Q: What does r²SCAN give for Ca₆SnZn₅ [No. 71]?
A: The n(Zn 3d) per atom summed over filled states is 10, the centre of gravity of the occupied Zn 3d states with respect to the Fermi energy is -7.21 eV, the n(Sn 5s) per atom summed over filled states is 1.8, the centre of gravity of the occupied Sn 5s states with respect to the Fermi energy is -7.15 eV, the n(Sn 5p) per atom summed over filled states is 4.3 and the centre of gravity of the occupied Sn 5p states with respect to the Fermi energy is -1.70 eV.